Formula, Symmetry, Method, Density of states within about 0.2 eV of the Fermi level [states/eV per atom]
rhombohedral C₃Ga₂Nb₅, R-3m, r2SCAN, 0.329